Computed values

When the reaction SiH4* → SiH3* + H* on Si-terminated MnP-type RhSi(011) (axes b < a < c) precovered with 12.6 Si per nm² (1.58 nm² cell) is calculated with r2SCAN+rVV10//rev-vdW-DF2 (remark: the same calculation in rev-vdW-DF2 missed its lab check on clean surfaces' barriers; the search may have missed a lower arrangement of the layer; it binds differently on the clean surface), the transition-state destabilization relative to the clean surface, both energies referenced to the gas (positive = less stable) is 0.46 eV. When the reaction RhCl3* + B* → RhCl2* + BCl* on Rh(111) precovered with 23.8 B per nm² (1.01 nm² cell) is calculated with optB88-vdW//rev-vdW-DF2 (remark: the same calculation in rev-vdW-DF2 missed its lab check on clean surfaces' barriers; the layer has a lower arrangement that the search missed; the barrier may be too high, as the path starts above the reactants' lowest state; the surface itself rearranges; the layer rearranges into a lower form than its reference; the clean surface's value is doubtful), the transition-state destabilization relative to the clean surface, both energies referenced to the gas (positive = less stable) is -0.31 eV. We ran RPBE//rev-vdW-DF2 on the reaction Ti(N(CH3)2)2Cl2* + H* → Ti(N(CH3)2)Cl2* + HN(CH3)2* on Al-terminated Al3Ti(110) precovered with 17.1 H per nm² (1.4 nm² cell) (remark: the surface itself rearranges; the layer rearranges into a higher form than its reference, and a lower one may exist; the search may have missed a lower arrangement of the layer) and found that its transition-state destabilization relative to the clean surface, both energies referenced to the gas (positive = less stable) is 1.43 eV. When the reaction Ir(C2H4)2(acac)* → Ir(C2H4)2* + acac* on Ir(211) precovered with 7.7 NH per nm² (1.82 nm² cell, acac: acetylacetonate) is calculated with r2SCAN+rVV10//rev-vdW-DF2 (remark: the same calculation in rev-vdW-DF2 missed its lab check on clean surfaces' barriers; the barrier may be far too high, as the path may not begin at the reactant's lowest pose; DFT didn't follow the whole path; it binds differently on the clean surface), the transition-state destabilization relative to the clean surface, both energies referenced to the gas (positive = less stable) is 2.68 eV.